Q: What does DFT-r2SCAN give for Ho2Co12P7 (No. 174)?
A: The density is 8.46 g/cm³.

Task: estimate the DFT-r2SCAN result for La4PdGe3 (No. 25).
Answer: density 6.76 g/cm³

Q: What does DFT-r2SCAN give for LaBi2RuO8 (No. 65)?
A: The density is 7.09 g/cm³.

Task: estimate the DFT-r2SCAN result for NdNiSb2 (No. 129).
Answer: density 7.86 g/cm³

Task: estimate the DFT-r2SCAN result for La2Ni3GaGe4 (No. 115).
Answer: density 7.66 g/cm³

Q: What does DFT-r2SCAN give for La3WO6(BO3) (No. 173)?
A: The density is 6.60 g/cm³.

Task: estimate the r2SCAN+U result for purpurite (manganese(III) phosphate) (remark: elastically unstable).
Answer: density 3.76 g/cm³
Measurements on it find a density of 3.4 g/cm³ (purpurite).

Task: estimate the DFT-r2SCAN result for Zr6PTe2 (No. 189).
Answer: density 7.26 g/cm³

Q: What does DFT-r2SCAN give for Sr2Zn4Sn3Ge (No. 115)?
A: The density is 6.15 g/cm³.

Task: estimate the r2SCAN+rVV10 result for In4GeS3 (Pmmn).
Answer: density 5.13 g/cm³

Q: What does DFT-r2SCAN give for La2In (No. 62)?
A: The density is 6.53 g/cm³.

Q: What does DFT-r2SCAN give for La4PdAl (P21/m)?
A: The density is 6.46 g/cm³.